First-principles data

| Compound | Space group | Case | Theory | Remark | Result |
|---|---|---|---|---|---|
| Ga3Al2Sb5 | R3m, rhombohedral | - | revPBE+D3(BJ) | doubtful: the cell isn't fully relaxed | volume 28.4 Å^3/atom |
| Sn3CGe2 | I-4m2 | - | PET-OMat-S (machine-learned potential) | - | C44 41.29 GPa |
| Nb2S5 | Pbam | at 7.5 GPa | DFT-PBEsol | - | volume 19.3 Å^3/atom |
| YHfZr3AlN2 | P3m1, trigonal | - | DFT-PBEsol | - | volume 17.4 Å^3/atom |